Simulation summary

Q: What does B2GP-PLYP-D3(BJ)//ωB97X-D3(BJ) give for the gas-phase dissociative ionization e⁻ + CF3SO3H → CF2SO2OH⁺ + F + 2 e⁻ (parent molecule: trifluoromethanesulfonic acid) (remark: not checked against measurements)?
A: The 0 K thermochemical threshold energy is 14.12 eV.

Q: What does PBEsol + dilute-defect thermodynamics with r2SCAN vibrations give for an yttrium-on-aluminum antisite in Al2 Y1 (space group Fd-3m, no. 227) (remark: not checked against measurements)?
A: The log₁₀ of the thermal-equilibrium defect concentration per lattice site at 400 °C at exact stoichiometry is -11.2, the log10 of the equilibrium defect site fraction (per lattice site) at 400 °C, 0.2 at.% Al excess is -19.6 and the log10 of the equilibrium defect site fraction (per lattice site) at 400 °C, 0.2 at.% Y excess is -2.7.

Task: estimate the DFT (r2SCAN) result for Heusler MgNi2Sn (remark: not checked against measurements).
Answer: SF,open/SF,total 88 % and closed hole pocket share of the Fermi surface area 12 %

Q: What does r2SCAN+rVV10//rev-vdW-DF2 give for the dissociation of adsorbed SiHF2 into adsorbed SiF2 and H on W(110) (remark: not checked against measurements)?
A: The ΔE of reaction with adsorbates at infinite separation is -0.16 eV.

Q: What does PBEsol on r2SCAN geometries give for Li impurity in MoSi2 (moly disilicide) (space group I4/mmm, no. 139) (Δμi ≤ 0 and vacancy E_f ≥ 0 as the only bounds on the rich limits, no limits from other compounds) (remark: the same calculation in r2SCAN missed its lab check; may not be converged with the cell's size; this route is in doubt)?
A: The activation energy for Si-vacancy-mediated diffusion at equilibrium under Mo-rich conditions, referenced to the most stable site is 2.72 eV and the activation energy for Si-vacancy-mediated diffusion at equilibrium under Si-rich conditions, referenced to the most stable site is 3.86 eV.

Q: What does rev-vdW-DF2 give for the dissociation of adsorbed CH3CH into adsorbed CH2CH and H on Co(0001) (remark: not checked against measurements)?
A: The ΔE of reaction with adsorbates at infinite separation is -0.13 eV.

Task: estimate the DD-r2SCAN result for an interstitial nitrogen atom in 4H-carborundum (spin-polarized, total moment 1 μB at charge state 0 and 0 μB at charge state -1, not the lowest-energy structure but a metastable one at charge state -1).
Answer: (0/-) defect level above the top of the valence band 2.60 eV and (0/-) defect level below the bottom of the conduction band 0.90 eV

Q: What does PBEsol ΔSCF on r2SCAN+rVV10 geometries give for a Si atom (bonded to 2 H and 2 Cl, and to Ti and 2 Si of the surface) of intact adsorbed SiH2Cl2 on bare C54-TiSi2(001) (coverage 0.64 per nm²) (remark: its lab check passed, but had no case like this; the thin slab distorts; the surface is metastable, as it has a lower form; at best metastable, as a reacted form is lower)?
A: The Fermi-referenced Si 2p3/2 XPS binding energy calibrated to a single measured peak is 100.99 eV and the silicon 2p3/2 core-electron binding energy shift (ΔCEBE) from the same level in the substrate is 1.83 eV.

Task: estimate the rev-vdW-DF2 on r2SCAN+rVV10 geometries result for the reaction Si-H + NH3 → Si-NH2 + H2 of one molecule with one Si-H bond in amorphous hydrogenated silicon carbide (a-SiC:H) containing 42 at.% hydrogen (Si40C44H60 model) (at one 1.5 Å Si–H bond selected for a low transition-state energy, attacked Si coordinated by 1 H and 3 C, leaving H by 1 Si) (remark: barely checked against measurements; the glass is a bond-switching model; other bonds change too; probably about 0.2 eV too low, to judge by coupled cluster on molecules).
Answer: energy of the activated complex relative to the free gas and the bare glass 1.54 eV and barrier to reaction from the molecule's energetically most favourable state beside the bond 1.74 eV

Q: What does CCSD(T)//ωB97X-D3(BJ) give for the removal of CO from gaseous Ru(CO)(NH3) to leave Ru(NH3) (remark: not checked against measurements; a ground state's spin is unsure)?
A: The D_0 is 2.79 eV.

Task: estimate the r2SCAN+rVV10 result for hydroxylated bixbyite Y2O3(111) (3.1 bridging OH per nm²) with adsorbed N2 (intact molecule, surface coverage 0.52 nm^-2) (remark: not checked against measurements).
Answer: adsorption energy (negative if bound) -0.27 eV

Task: estimate the r2SCAN (VASP) result for Au interstitial at the (111) intrinsic stacking fault in Ge (germanium) (space group Fd-3m, no. 227) (in the q = +1 charge state) (remark: not checked against measurements; the reference site may not be converged).
Answer: defect–fault interaction energy at the energetically preferred fault site, negative if attractive -0.271 eV